hydroxylated α-cristobalite SiO2(101) (single silanols, 4.9 OH/nm²), C atom (in C2H5Cl3W; bonded to 3 H and C) of the adsorbed product of the step O-WCl4* + BEt3 → O-WEtCl3* + BEt2Cl (earlier: WCl5 binds at O-H and loses Cl as HCl), coverage 0.61 per nm² by HSE06 ΔSCF on r2SCAN+rVV10 geometries (remark: not checked against measurements; the product may have lower forms) => core-level C 1s binding-energy shift (relative to C bonded to 3 H and C in gaseous BEt3) -0.05 eV
amorphous HfO2 with 6.7 OH groups/nm², C atom (in C6H16HfN2; bonded to 3 H and N; one of 2 alike) of the adsorbed product of the step O-H* + O-Hf(NEtMe)3* → (O)2Hf(NEtMe)2* + HNEtMe (earlier: Hf(NEtMe)4 binds at O-H and loses NEtMe as HNEtMe), coverage 0.84 per nm² by PBEsol ΔSCF on r2SCAN+rVV10 geometries (remark: not checked against measurements; one small patch, and a learned potential made the glass; the product may have lower forms) => C 1s binding-energy shift relative to gas-phase Hf(NEtMe)4 (C bonded to 3 H and N), averaged over 4 atoms of this kind -0.94 eV